Q: What does HSE06 on r²SCAN geometries give for cubic SrTiO3 (Pm-3m) with Cl/(Cl+O) = 2.08% (1.0×10²¹ cm⁻³) (neutral dopants arranged periodically, fixed undoped r2SCAN cell, without spin-orbit interaction) (remark: not checked against measurements; forms that distort the whole host were lower)?
A: The doping-induced shift of the lowest level of the split conduction band edge is 0.004 eV, the unfolding weight of the lowest-energy CBM sublevel is 63 %, the E(2nd-lowest split CBM level, doped) − E_CBM(undoped) is 0.061 eV and the fraction of conduction-band-edge spectral weight in the second lowest of the split levels is 33 %.

Task: estimate the r2SCAN meta-GGA result for Ga-doped cubic ZnS (F-43m) with 3.12% of the Zn sites substituted (8.0×10²⁰ cm⁻³) (neutral dopants arranged periodically, fixed undoped r2SCAN cell, without spin-orbit interaction) (remark: not checked against measurements; its carriers are neither clearly free nor bound; the conduction band edge is ill-defined).
Answer: shift ΔE of the lowest CBM-derived majority-spin level upon doping -0.461 eV, spectral weight of the lowest-energy component of the split conduction band edge E_c for majority-spin electrons 48 %, energy shift upon doping of the second-lowest majority-spin level of the split conduction band minimum 0.271 eV and spectral weight of the second-lowest level into which the conduction band edge splits, majority spin 50 %

Task: estimate the HSE06 on r²SCAN geometries result for GaAlAs2 (space group P-4m2) with 6.25% of the As atoms replaced by Si (1.4×10²¹ cm⁻³) (ordered alloy, periodically repeated neutral dopants, lattice constants fixed at the undoped r2SCAN values, no SOC) (remark: not checked against measurements).
Answer: doping-induced shift of the lowest level of the split conduction band edge 0.045 eV, unfolding weight of the lowest-energy CBM sublevel 50 %, E(2nd-lowest split CBM level, doped) − E_CBM(undoped) 0.156 eV and fraction of conduction-band-edge spectral weight in the second lowest of the split levels 48 %

Task: estimate the r2SCAN meta-GGA result for heavily doped Ge (Fd-3m) with S substituting for 1.56% of the host atoms (6.8×10²⁰ cm⁻³) (periodic arrangement of neutral dopant atoms, undoped bulk r2SCAN cell dimensions, without spin-orbit coupling, E_CBM evaluated at L) (remark: not checked against measurements; its carriers are neither clearly free nor bound).
Answer: doping-induced shift of the lowest level of the split conduction band edge -0.717 eV, unfolding weight of the lowest-energy CBM sublevel 12 %, E(2nd-lowest split CBM level, doped) − E_CBM(undoped) -0.074 eV, fraction of conduction-band-edge spectral weight in the second lowest of the split levels 7 %, shift of the third-lowest component of the split CBM relative to the undoped CBM -0.032 eV and spectral weight of the third-lowest level of the split bottom of the conduction band 73 %